DFT results

Within LDA, the point defect V_{P}[0] in As1 P3 (R3) (36-atom host supercell) is found to have a total magnetization of the cell of 0.991 μB and a maximum local spin moment of 0.190 μB.
Within GGA-PBEsol, the point defect Cu_{Zn} in Li1 Na1 O2 Zn1 (P3m1) (1/9 substitution) is found to have a total magnetization of the cell of 1 μB and a maximum local spin moment of 0.523 μB.
The point defect Pb_{Na} (site 2 of 2) in I4 Li1 Na3 (Cmmm) (1/12 substitution) was studied in r²SCAN, where its total magnetization of the cell equals 1 μB.
Sb substituting for Te in Mg2TeCl2 (R-3m) (14.3% Sb) was studied in B3LYP (remark: doubtful), where its total magnetization of the cell equals 0.000 μB and its maximum local spin moment equals 0.000 μB.
Within GGA-PBEsol, the point defect Ba_{La} in Ge2 La1 O8 Ta1 (I-4) (1/4 substitution) (remark: doubtful: the cell isn't fully relaxed) is found to have a total magnetization of the cell of 0.333 μB and a maximum local spin moment of 0.072 μB.
Within r2SCAN+rVV10, the point defect Pd_{Li} in Ag1 Ba2 Li1 P2 (P-6m2) (1/4 substitution) (remark: doubtful) is found to have a total magnetization of the cell of 0.333 μB and a maximum local spin moment of 0.096 μB.
Within GGA-PBEsol, the point defect Ni_{Al} in β-Al2TiO5 (x_Ni = 12.5%) is found to have a total magnetization of the cell of 1 μB and a maximum local spin moment of 0.726 μB.
Re substituting for Ge in Ag2GeS3 (Cm) (1 in 6) was studied in GGA-PBEsol (remark: doubtful: the moment doesn't fit the electron count, so bands are partly filled on this k-mesh), where its total magnetization of the cell equals 0.750 μB and its maximum local spin moment equals 0.332 μB.
Within mTASK, the point defect Cu_{Mg} in huanzalaite (MgWO4) (x_Cu = 12.5%) (remark: doubtful: the run may have ended in a false, metastable or unconverged electronic or spin state) is found to have a total magnetization of the cell of 1.053 μB.
Within GGA-PBEsol, a neutral Mn-on-In antisite in Mn2InTaO6 (R3) (40-atom cell) is found to have a total magnetization of the cell of 6 μB and a maximum local spin moment of 4.137 μB.
Within r2SCAN+rVV10, the point defect Au_{Mo} in MoO3-II (1/8 substitution) is found to have a total magnetization of the cell of 1 μB and a maximum local spin moment of 0.847 μB.
Within TPSS, a neutral Li interstitial in Li3As (P63/mmc) (24-atom cell) (remark: doubtful) is found to have a total magnetization of the cell of 0.259 μB and a maximum local spin moment of 0.005 μB.
Within LDA, the point defect V_{Te}[0] (next to 4 Sc) in Cs1 Cu2 Sc3 Te6 (C2/m) (36-atom host supercell) (remark: doubtful: the moment doesn't fit the electron count, so bands are partly filled on this k-mesh) is found to have a total magnetization of the cell of 0.760 μB and a maximum local spin moment of 0.184 μB.
The point defect V_{Y}[0] (site 1 of 2) in In3 N8 Sc2 Y3 (C2/m) (32-atom host supercell) was studied in r2SCAN+D3(BJ)-ATM (remark: doubtful: the moment doesn't fit the electron count, so bands are partly filled on this k-mesh), where its total magnetization of the cell equals 2.874 μB and its maximum local spin moment equals 0.492 μB.
A neutral Mo-on-Te antisite in Mo2Se3Te (R3m) (24-atom cell) was studied in r2SCAN+rVV10, where its total magnetization of the cell equals 2 μB and its maximum local spin moment equals 1.839 μB.
Within r2SCAN+rVV10, the point defect Co_{Cu} in CuMoO4-III (1/4 substitution) (remark: not the ground state) is found to have a total magnetization of the cell of 6 μB and a maximum local spin moment of 2.616 μB.
Within MN15-L, the point defect Al_{Mn} in H6 K2 Mn1 (Fm-3m) (1/4 substitution) (remark: doubtful: the run may have ended in a false, metastable or unconverged electronic or spin state) is found to have a total magnetization of the cell of 8 μB.
The point defect Bi_{Zn} (site 1 of 3) in Cd1 Mg1 S8 Zn6 (P-42m) (1/12 substitution) was studied in GGA-PBEsol (remark: doubtful: the moment doesn't fit the electron count, so bands are partly filled on this k-mesh), where its total magnetization of the cell equals 0.881 μB and its maximum local spin moment equals 0.195 μB.
A neutral C interstitial in WCr2PtN (P4/mmm) (40-atom cell) was studied in GGA-PBEsol, where its total magnetization of the cell equals 0.002 μB.
The point defect Bi_{Se} (next to 4 Zn) in Hg1 Se2 Te2 Zn3 (P3m1) (1/8 substitution) was studied in r²SCAN (remark: doubtful: the moment doesn't fit the electron count, so bands are partly filled on this k-mesh), where its total magnetization of the cell equals 0.555 μB and its maximum local spin moment equals 0.085 μB.
The point defect v_{O}[0] (site 3 of 4) in Mg2 O7 V2 (C2/c) (44-atom host supercell) was studied in GGA-PBEsol, where its total magnetization of the cell equals 1.996 μB.
Vanadium at the cadmium position in CdSiP2 chalcopyrite (1/10 substitution) was studied in GGA-PBEsol, where its total magnetization of the cell equals 3 μB and its maximum local spin moment equals 2.095 μB.
The point defect La_{Ba} (site 2 of 4) in Ba5 Cr1 N5 (C2/m) (1/20 substitution) was studied in optPBE-vdW, where its total magnetization of the cell equals 0.999 μB and its maximum local spin moment equals 0.039 μB.
Within GGA-PBEsol, the point defect V_{Sn}[0] in Al2 N4 Sn1 Zn1 (Pm) (32-atom host supercell) (remark: doubtful: the moment doesn't fit the electron count, so bands are partly filled on this k-mesh) is found to have a total magnetization of the cell of 3.569 μB and a maximum local spin moment of 0.766 μB.
Within r²SCAN, the point defect Fe_{Si} in hafnon (HfSiO4) (1/8 substitution) is found to have a total magnetization of the cell of 4 μB and a maximum local spin moment of 3.055 μB.
Zn substituting for Co in Co2FeAl (Fm-3m) (1 in 16) was studied in GGA-PBEsol (remark: doubtful), where its total magnetization of the cell equals 38.49 μB.
Within LDA, C substituting for N (next to 6 Al) in YSc2Al3N6 (P-3m1) (1 in 24) is found to have a total magnetization of the cell of 0.952 μB and a maximum local spin moment of 0.244 μB.
Within r²SCAN, Pb substituting for Ga in Fr2AgGaF6 (Fm-3m) (1 in 4) (remark: doubtful: the moment doesn't fit the electron count, so bands are partly filled on this k-mesh) is found to have a total magnetization of the cell of 0.750 μB and a maximum local spin moment of 0.104 μB.
The point defect V_{As}[0] (site 5 of 6) in Al7 As8 In1 (Pmm2) (32-atom host supercell) was studied in GGA-PBEsol (remark: doubtful: the moment doesn't fit the electron count, so bands are partly filled on this k-mesh), where its total magnetization of the cell equals 0.723 μB and its maximum local spin moment equals 0.078 μB.
The point defect Lu_{Bi} in R-phase BiFeO3 (1/8 substitution) was studied in MS-PBEl, where its total magnetization of the cell equals 0.001 μB and its maximum local spin moment equals 3.924 μB.
Within r2SCAN+D4, the point defect V_{Zn}[0] (site 3 of 3) in Cd4 Te7 Zn3 (Imm2) (28-atom host supercell) (remark: doubtful) is found to have a total magnetization of the cell of 0.292 μB and a maximum local spin moment of 0.064 μB.
Within r2SCAN+rVV10, the point defect Fe_{Ga} (site 3 of 3) in Al4 Ga3 In1 Se8 (P3m1) (1/9 substitution) is found to have a total magnetization of the cell of 3 μB and a maximum local spin moment of 3.075 μB.